Relaxed structures from a DFT study of C on O's site next to N on O's site in Al2O3 (R-3c)

They can include metastable forms, forms that only their symmetry keeps from distorting, and reference structures, such as a clean host or a free molecule. Many lattices were held, and may come from another functional. Learned potentials proposed many of the starting structures, and made any amorphous part.

A supercell with the defect (32 Al, 1 C, 1 N and 46 O atoms, charge +1, net moment 2 μB), relaxed in r2SCAN:
80
Lattice="4.7596 8.2438 0 9.5191 0 0 4.7596 -2.7479 -8.6642" pbc="T T T"
Al 14.212 -0.132 -8.476
Al 11.856 4.161 -8.452
Al 9.51 0.005 -8.438
Al 16.661 4.095 -8.414
O 12.542 -0.179 -7.659
O 12.791 2.821 -7.656
O 5.682 -1.429 -7.59
O 10.415 -1.372 -7.597
O 7.863 -0.11 -7.577
O 10.256 1.488 -7.593
O 8.047 2.717 -7.567
O 10.234 3.997 -7.581
O 15.001 4.022 -7.577
O 12.629 5.618 -7.587
O 17.373 5.58 -7.579
C 14.649 1.186 -7.028
Al 11.948 1.39 -6.828
Al 9.509 5.471 -6.733
Al 14.272 5.567 -6.745
Al 7.227 1.345 -6.643
Al 7.149 -1.401 -6.254
Al 11.916 -1.372 -6.271
Al 9.57 2.742 -6.26
Al 14.399 2.998 -6.187
N 13.787 1.226 -5.948
O 4.055 -1.512 -5.428
O 8.814 -1.476 -5.417
O 11.237 0.143 -5.413
O 8.655 1.387 -5.392
O 11.271 2.603 -5.423
O 6.486 2.681 -5.374
O 8.833 4.216 -5.401
O 13.544 4.3 -5.384
O 10.996 5.477 -5.405
O 15.748 5.503 -5.418
O 6.543 0.059 -5.327
Al 4.84 -0.048 -4.59
Al 9.534 -0.008 -4.576
Al 11.906 4.122 -4.549
Al 7.185 4.156 -4.549
Al 9.542 5.484 -4.095
Al 14.287 5.514 -4.072
Al 7.171 1.382 -4.04
Al 11.804 1.369 -4.032
O 3.32 0.035 -3.323
O 5.492 1.265 -3.271
O 12.647 2.829 -3.294
O 5.683 4.133 -3.251
O 7.885 5.39 -3.252
O 15.019 7.001 -3.26
O 8.078 -0.007 -3.224
O 10.217 1.269 -3.229
O 7.875 2.874 -3.222
O 10.456 4.107 -3.237
O 12.623 5.379 -3.22
O 10.25 6.97 -3.243
Al 4.759 2.752 -2.416
Al 9.506 2.761 -2.399
Al 7.149 6.883 -2.434
Al 11.896 6.872 -2.4
Al 4.757 0.024 -1.951
Al 9.502 -0.019 -1.921
Al 7.119 4.124 -1.919
Al 11.88 4.128 -1.894
O 1.643 -0.099 -1.1
O 6.392 -0.136 -1.091
O 4.015 1.49 -1.102
O 8.761 1.459 -1.098
O 6.193 2.74 -1.105
O 10.954 2.75 -1.056
O 4.016 4.002 -1.088
O 8.781 4.007 -1.067
O 6.393 5.622 -1.109
O 13.336 6.847 -1.077
O 8.573 6.915 -1.134
O 11.119 5.567 -1.01
Al 7.089 1.346 -0.256
Al 9.415 5.55 -0.28
Al 2.381 1.38 -0.234
Al 4.754 5.482 -0.245

A supercell with the defect (32 Al, 1 C, 1 N and 46 O atoms, charge +1, net moment 2 μB), relaxed in HSE06:
80
Lattice="4.7596 8.2438 0 9.5191 0 0 4.7596 -2.7479 -8.6642" pbc="T T T"
Al 14.212 -0.135 -8.476
Al 11.855 4.161 -8.45
Al 9.51 0.006 -8.437
Al 16.661 4.094 -8.412
O 12.542 -0.179 -7.658
O 12.792 2.821 -7.659
O 5.682 -1.431 -7.59
O 10.415 -1.37 -7.597
O 7.863 -0.111 -7.577
O 10.256 1.488 -7.593
O 8.047 2.716 -7.567
O 10.233 3.996 -7.581
O 15.001 4.022 -7.576
O 12.629 5.618 -7.586
O 17.373 5.58 -7.579
C 14.645 1.185 -7.026
Al 11.949 1.391 -6.831
Al 9.509 5.471 -6.734
Al 14.272 5.569 -6.746
Al 7.229 1.344 -6.642
Al 7.149 -1.401 -6.252
Al 11.917 -1.372 -6.269
Al 9.571 2.742 -6.259
Al 14.402 3.003 -6.183
N 13.793 1.227 -5.954
O 4.056 -1.512 -5.428
O 8.815 -1.476 -5.417
O 11.239 0.144 -5.412
O 8.656 1.386 -5.392
O 11.273 2.602 -5.422
O 6.488 2.681 -5.375
O 8.834 4.216 -5.401
O 13.544 4.301 -5.383
O 10.996 5.477 -5.404
O 15.748 5.503 -5.418
O 6.544 0.06 -5.326
Al 4.841 -0.049 -4.59
Al 9.534 -0.008 -4.578
Al 7.186 4.156 -4.551
Al 11.906 4.122 -4.549
Al 9.542 5.484 -4.094
Al 14.287 5.514 -4.07
Al 7.171 1.381 -4.037
Al 11.804 1.369 -4.031
O 3.32 0.036 -3.324
O 5.492 1.265 -3.271
O 12.647 2.828 -3.294
O 5.683 4.132 -3.251
O 7.885 5.39 -3.252
O 15.019 7.001 -3.26
O 8.079 -0.007 -3.223
O 10.217 1.269 -3.229
O 7.875 2.873 -3.223
O 10.457 4.106 -3.237
O 12.622 5.379 -3.219
O 10.25 6.97 -3.243
Al 4.758 2.752 -2.417
Al 9.506 2.761 -2.4
Al 7.149 6.882 -2.435
Al 11.895 6.872 -2.401
Al 4.757 0.024 -1.95
Al 9.502 -0.019 -1.92
Al 7.119 4.124 -1.918
Al 11.879 4.128 -1.892
O 1.643 -0.1 -1.1
O 6.391 -0.136 -1.091
O 4.015 1.49 -1.101
O 8.761 1.459 -1.099
O 6.192 2.74 -1.105
O 10.953 2.75 -1.056
O 4.015 4.001 -1.087
O 8.78 4.006 -1.068
O 6.393 5.621 -1.109
O 13.335 6.846 -1.076
O 8.572 6.915 -1.135
O 11.117 5.567 -1.009
Al 7.089 1.346 -0.256
Al 9.412 5.55 -0.283
Al 2.381 1.379 -0.235
Al 4.754 5.482 -0.247

A supercell with the defect (32 Al, 1 C, 1 N and 46 O atoms, charge +1, net moment 2 μB), relaxed in PBEsol:
80
Lattice="4.7596 8.2438 0 9.5191 0 0 4.7596 -2.7479 -8.6642" pbc="T T T"
Al 14.215 -0.128 -8.476
Al 9.51 0.006 -8.436
Al 16.664 4.097 -8.412
Al 11.86 4.161 -8.449
O 12.542 -0.176 -7.66
O 5.684 -1.428 -7.591
O 10.418 -1.369 -7.597
O 7.86 -0.11 -7.578
O 10.254 1.489 -7.592
O 8.049 2.719 -7.567
O 12.799 2.825 -7.638
O 10.235 3.996 -7.581
O 15.002 4.025 -7.581
O 12.628 5.62 -7.587
O 17.374 5.584 -7.58
C 14.65 1.183 -7.027
Al 11.944 1.387 -6.828
Al 7.213 1.348 -6.652
Al 9.51 5.472 -6.734
Al 14.273 5.567 -6.746
Al 7.149 -1.399 -6.253
Al 11.916 -1.372 -6.27
Al 9.567 2.741 -6.257
Al 14.386 2.998 -6.191
N 13.787 1.215 -5.952
O 4.053 -1.513 -5.426
O 8.815 -1.475 -5.417
O 11.239 0.145 -5.415
O 8.649 1.389 -5.391
O 11.272 2.602 -5.423
O 6.477 2.678 -5.376
O 8.831 4.216 -5.401
O 13.539 4.307 -5.384
O 10.992 5.479 -5.406
O 15.745 5.503 -5.419
O 6.542 0.058 -5.323
Al 4.838 -0.05 -4.586
Al 9.533 -0.005 -4.579
Al 11.903 4.124 -4.552
Al 7.181 4.155 -4.553
Al 9.539 5.483 -4.091
Al 14.286 5.516 -4.07
Al 7.171 1.382 -4.041
Al 11.81 1.369 -4.034
O 3.322 0.033 -3.321
O 5.49 1.263 -3.271
O 12.648 2.831 -3.295
O 5.684 4.134 -3.252
O 15.02 7.002 -3.26
O 8.079 -0.008 -3.225
O 10.217 1.268 -3.231
O 7.874 2.876 -3.225
O 10.457 4.106 -3.239
O 7.884 5.389 -3.249
O 12.622 5.377 -3.22
O 10.248 6.968 -3.239
Al 4.761 2.752 -2.419
Al 9.506 2.759 -2.403
Al 7.15 6.883 -2.434
Al 11.895 6.87 -2.401
Al 4.758 0.021 -1.945
Al 9.504 -0.019 -1.92
Al 7.121 4.125 -1.917
Al 11.883 4.126 -1.895
O 1.646 -0.099 -1.102
O 6.394 -0.139 -1.09
O 4.017 1.492 -1.101
O 8.761 1.461 -1.103
O 6.193 2.74 -1.106
O 10.954 2.751 -1.058
O 4.019 4.001 -1.088
O 8.783 4.006 -1.067
O 6.397 5.623 -1.105
O 13.337 6.848 -1.077
O 8.574 6.911 -1.126
O 11.124 5.567 -1.009
Al 7.091 1.347 -0.26
Al 9.424 5.542 -0.271
Al 2.382 1.38 -0.237
Al 4.755 5.483 -0.246

A supercell with the defect (32 Al, 1 C, 1 N and 46 O atoms, charge +1, net moment 2 μB), relaxed in RPBE:
80
Lattice="4.7596 8.2438 0 9.5191 0 0 4.7596 -2.7479 -8.6642" pbc="T T T"
Al 14.215 -0.124 -8.474
Al 9.509 0.006 -8.436
Al 16.663 4.096 -8.412
Al 11.859 4.161 -8.45
O 12.542 -0.173 -7.66
O 5.679 -1.427 -7.59
O 10.414 -1.37 -7.597
O 7.86 -0.105 -7.58
O 10.256 1.485 -7.592
O 8.043 2.717 -7.568
O 12.794 2.825 -7.638
O 10.236 3.999 -7.582
O 15.004 4.026 -7.579
O 12.63 5.616 -7.587
O 17.376 5.58 -7.58
C 14.651 1.186 -7.029
Al 11.946 1.388 -6.827
Al 7.21 1.349 -6.653
Al 9.509 5.472 -6.734
Al 14.273 5.566 -6.746
Al 7.149 -1.399 -6.254
Al 11.915 -1.372 -6.27
Al 9.567 2.741 -6.257
Al 14.386 2.996 -6.19
N 13.785 1.218 -5.946
O 4.05 -1.509 -5.426
O 8.813 -1.471 -5.418
O 11.237 0.142 -5.415
O 8.653 1.388 -5.392
O 11.27 2.605 -5.425
O 6.476 2.682 -5.376
O 8.83 4.212 -5.401
O 13.537 4.302 -5.384
O 10.996 5.478 -5.406
O 15.749 5.503 -5.419
O 6.54 0.054 -5.324
Al 4.837 -0.049 -4.587
Al 9.535 -0.005 -4.58
Al 11.903 4.123 -4.551
Al 7.181 4.156 -4.552
Al 9.54 5.483 -4.092
Al 14.285 5.516 -4.07
Al 7.172 1.382 -4.041
Al 11.812 1.369 -4.037
O 3.319 0.032 -3.323
O 5.491 1.267 -3.274
O 12.652 2.826 -3.298
O 5.68 4.134 -3.252
O 15.023 6.999 -3.26
O 8.076 -0.008 -3.225
O 10.221 1.272 -3.231
O 7.876 2.872 -3.224
O 10.454 4.106 -3.238
O 7.887 5.393 -3.249
O 12.624 5.381 -3.22
O 10.25 6.964 -3.239
Al 4.761 2.752 -2.419
Al 9.507 2.759 -2.402
Al 7.151 6.883 -2.434
Al 11.896 6.871 -2.401
Al 4.758 0.021 -1.946
Al 9.504 -0.019 -1.92
Al 7.122 4.125 -1.916
Al 11.883 4.127 -1.894
O 1.645 -0.095 -1.103
O 6.392 -0.136 -1.09
O 4.014 1.488 -1.103
O 8.761 1.458 -1.101
O 6.197 2.739 -1.107
O 10.958 2.753 -1.055
O 4.017 4.004 -1.089
O 8.781 4.009 -1.064
O 6.395 5.619 -1.105
O 13.341 6.847 -1.077
O 8.579 6.91 -1.126
O 11.121 5.561 -1.006
Al 7.092 1.346 -0.26
Al 9.424 5.541 -0.267
Al 2.382 1.381 -0.238
Al 4.755 5.482 -0.246
